DFT results

Task: estimate the MS-PBEl result for the (1 1 0) surface of Ru3Ti2Y (P4/mmm) (film thickness 8.8 Å) (remark: doubtful).
Answer: DOS near E_F (about ±0.2 eV) 0.861 states/eV per atom

Task: estimate the BEEF-vdW result for the (11-20) surface of Gd2CCl (R-3m) (7.3 Å film).
Answer: DOS near E_F (about ±0.2 eV) 0.943 states/eV per atom, spin polarisation in the vicinity of the Fermi level -56.73 % and largest single-site spin moment (m_max) 6.873 μB

Task: estimate the hybrid DFT (HSE06) result for the (11-20) surface of GaPtSr (P-6m2) (film thickness 10.8 Å) (remark: doubtful).
Answer: DOS near E_F (about ±0.2 eV) 0.352 states/eV per atom

Task: estimate the DFT (PBEsol) result for the (0 0 1) surface of copper(II) molybdate-III (film thickness 5.8 Å) (remark: not the ground state).
Answer: DOS near E_F (about ±0.2 eV) 0.256 states/eV per atom and spin polarisation in the vicinity of the Fermi level -27.52 %

Q: What does HISS give for As2GaY6 (P-62m)?
A: The DOS near E_F (about ±0.2 eV) is 0.743 states/eV per atom.

Task: estimate the DFT (r2SCAN) result for the (1 0 0) surface of HgS2Sn (P-1) (film thickness 7.5 Å).
Answer: DOS near E_F (about ±0.2 eV) 0.263 states/eV per atom

Q: What does vdW-DF-cx give for the (11-20) surface of CuGa4Ir2Sr (R-3m) (film thickness 8.5 Å) (remark: doubtful)?
A: The DOS near E_F (about ±0.2 eV) is 0.391 states/eV per atom.

Task: estimate the DFT (LDA) result for the (1 1 0) surface of Hf5MnRh4 (P4/mmm) (film thickness 9.0 Å).
Answer: DOS near E_F (about ±0.2 eV) 0.741 states/eV per atom, spin polarisation in the vicinity of the Fermi level -24.05 % and largest single-site spin moment (m_max) 1.622 μB

Q: What does DFT (r2SCAN) give for the (10-11) surface of hexagonal ZrO (P-62m) (5.2 Å film)?
A: The DOS near E_F (about ±0.2 eV) is 0.545 states/eV per atom.

Task: estimate the DFT (PBEsol) result for the (11-20) surface of GdCd2 (P6/mmm) (7.4 Å film).
Answer: DOS near E_F (about ±0.2 eV) 1.353 states/eV per atom, spin polarisation in the vicinity of the Fermi level -21.18 % and largest single-site spin moment (m_max) 7.201 μB

Task: estimate the r2SCAN+SOC result for the (1 0 0) surface of AgAu4Sn (C2/m) (film thickness 9.6 Å) (remark: doubtful).
Answer: DOS near E_F (about ±0.2 eV) 0.299 states/eV per atom

Q: What does DFT (r2SCAN) give for the (0 1 0) surface of Ga2Zr (Cmmm) (film thickness 19.2 Å)?
A: The DOS near E_F (about ±0.2 eV) is 0.356 states/eV per atom.

Task: estimate the DFT (LDA) result for a (110) film of Al2Co3Mg (approximately 8 Å thick).
Answer: DOS near E_F (about ±0.2 eV) 1.221 states/eV per atom, spin polarisation in the vicinity of the Fermi level -56.14 % and largest single-site spin moment (m_max) 0.714 μB

Task: estimate the SOGGA result for the (0 0 1) surface of FeMn2 (C2/m) (film thickness 11.2 Å).
Answer: DOS near E_F (about ±0.2 eV) 1.346 states/eV per atom

Q: What does hybrid DFT (HSE06) give for a (010) film of GaGe3Ti2 (approximately 11 Å thick, indexed in the ordered unit cell, with Zr on the outermost Ti sites)?
A: The DOS near E_F (about ±0.2 eV) is 0.435 states/eV per atom.

Task: estimate the DFT (r2SCAN) result for the (1 0 0) surface of Ca2IrPdZn (Imm2) (film thickness 8.3 Å) (remark: doubtful).
Answer: DOS near E_F (about ±0.2 eV) 0.385 states/eV per atom

Task: estimate the HSEsol result for the (1 0 1) surface of CaIr2Zn4 (I4/mmm) (film thickness 8.2 Å).
Answer: DOS near E_F (about ±0.2 eV) 0.368 states/eV per atom

Task: estimate the r2SCAN+SOC result for the (11-20) surface of Ca2Ga2Mg2Sr (R-3m) (film thickness 7.3 Å).
Answer: DOS near E_F (about ±0.2 eV) 0.875 states/eV per atom

Q: What does DFT (PBEsol) give for the (0 1 0) surface of Al3CuY2 (Cm) (film thickness 6.6 Å)?
A: The DOS near E_F (about ±0.2 eV) is 0.723 states/eV per atom.

Q: What does DFT (PBEsol) give for the (1 0 1) surface of Au2In (I4/mcm) (film thickness 9.1 Å)?
A: The DOS near E_F (about ±0.2 eV) is 0.372 states/eV per atom.

Task: estimate the WC result for AuAg4Al (Cmmm).
Answer: DOS near E_F (about ±0.2 eV) 0.270 states/eV per atom

Q: What does TM give for CuRhSe4 (P2/m)?
A: The DOS near E_F (about ±0.2 eV) is 0.180 states/eV per atom.

Task: estimate the DFT (r2SCAN) result for Ca2Cu2Ga (Immm).
Answer: DOS near E_F (about ±0.2 eV) 0.442 states/eV per atom

Task: estimate the DFT (r2SCAN) result for the (1 1 0) surface of Au3Cu2Ge (P4/mmm) (film thickness 4.4 Å) (remark: doubtful).
Answer: DOS near E_F (about ±0.2 eV) 0.311 states/eV per atom